Computed values

sphalerite ZnTe, Sb_Te, 1×10²⁰ cm⁻³ of defects in the -1 charge state, neglecting phonon-carrier scattering
functional: PBEsol (partly with r2SCAN force constants) + T-matrix and Boltzmann transport
remark: the same calculation in r2SCAN missed its lab check on dopants that give free carriers; the change in the bonds probably reaches beyond the atoms calculated
mean phonon-defect scattering rate from the mass change alone (0.5 THz): 0.00021 ns⁻¹
mean phonon-defect scattering rate from the mass change alone (1 THz): 0.0056 ns⁻¹
mean phonon-defect scattering rate from the mass change alone (1.5 THz): 0.068 ns⁻¹
mean phonon-defect scattering rate from the mass change alone (2 THz): 0.067 ns⁻¹

cubic diamond (C), Te_C, defect charge +1, spin moment 1 μ_B, 1×10²⁰ defects per cm³, phonon-electron scattering not included
functional: PBEsol (partly with r2SCAN force constants) + T-matrix and Boltzmann transport
remark: the same calculation in r2SCAN missed its lab check on dopants that give free carriers; leaves out scattering by the defect's spin or reorientation; from a small supercell, whose images affect the defect strongly
mean phonon-defect scattering rate from the mass change alone (4 THz): 8.4 ns⁻¹
mean phonon-defect scattering rate from the mass change alone (6 THz): 210 ns⁻¹
mean phonon-defect scattering rate from the mass change alone (8 THz): 690 ns⁻¹
mean phonon-defect scattering rate from the mass change alone (12 THz): 92 ns⁻¹
mean phonon-defect scattering rate from the mass change alone (16 THz): 58 ns⁻¹
mean phonon-defect scattering rate from the mass change alone (24 THz): 80 ns⁻¹

zinc-blende GeSi (F-43m), O on Ge's site, ordered model, charge -1, 1 unpaired electron, O relaxed off the site, like an interstitial beside a vacancy, no free-carrier scattering, 1e20 defects/cm³
functional: PBEsol (partly with r2SCAN force constants) + T-matrix and Boltzmann transport
remark: the same calculation in r2SCAN missed its lab check on dopants that give free carriers; leaves out scattering by the defect's spin or reorientation; from a small supercell, whose images affect the defect strongly; the real, disordered material conducts heat much less well; rough, as an atom is too loosely held to be harmonic; the force constants are rough
mean phonon-defect scattering rate from the mass change alone (0.5 THz): 0.0071 ns⁻¹
mean phonon-defect scattering rate from the mass change alone (1 THz): 0.11 ns⁻¹
mean phonon-defect scattering rate from the mass change alone (1.5 THz): 0.60 ns⁻¹
mean phonon-defect scattering rate from the mass change alone (2 THz): 2.3 ns⁻¹
mean phonon-defect scattering rate from the mass change alone (3 THz): 24 ns⁻¹
mean phonon-defect scattering rate from the mass change alone (4 THz): 58 ns⁻¹

ZnInGaO4 (R3m), P on O's site, ordered model, (3 Ga + 1 Zn)-coordinated O site, charge -1, no free-carrier scattering, 1e20 defects/cm³
functional: HSE06 (partly with r2SCAN force constants) + T-matrix and Boltzmann transport
remark: the same calculation in r2SCAN missed its lab check on dopants that give free carriers; the real, disordered material conducts heat much less well
mean phonon-defect scattering rate from the mass change alone (1.5 THz): 0.022 ns⁻¹